DFT results

[transition-state theory on optB88-vdW//r2SCAN+rVV10 (no better than guessing on published processes)] bare Mo(110) versus methylated amorphous SiO2 (a model of SiOCH), with 2.8 Si-CH3 and 1.4 OH per nm², initial uptake of MoCl5 after the inhibitor aniline (100 Pa; a full layer wherever it stays), precursor pressure of 10 Pa (remark: r2SCAN+rVV10 missed its lab check on sticking probabilities; first steps on ideal surfaces, not a film's selectivity; one patch of a glass that a learned potential made; the limits are for a further step that takes 1 s or no time; the slab may have a lower form; this approach missed its lab check on selectivity; uptake on SiOCH is rough): lower limit of log10 of the uptake-rate ratio Mo(110)/SiOCH at 400 °C = 1.5, upper limit of log10(R_Mo(110)/R_SiOCH) for uptake at 400 °C = 2.9